With DD-PBE0 on HSE06 geometries, we obtain for a complex of a N-on-B antisite and an O substitutional on N in h-BN (P6_3/mmc, no. 194) (at the measured lattice, charge 0, spin 1/2, about Cs symmetry, nucleus: B with 3 N at 1.44 to 1.45 Å, 3.12 Å from the atom with the most spin, mean of 2 alike) a ¹¹B Fermi contact term A_iso of -0.08 MHz, a dipolar hyperfine coupling T of ¹¹B (A∥ = a_iso + 2T) of 0.70 MHz, a ¹¹B nuclear quadrupole coupling eQV_zz/h of 3.74 MHz and a spin-up minus spin-down electron count in the atom's Voronoi cell of 0.000 electrons.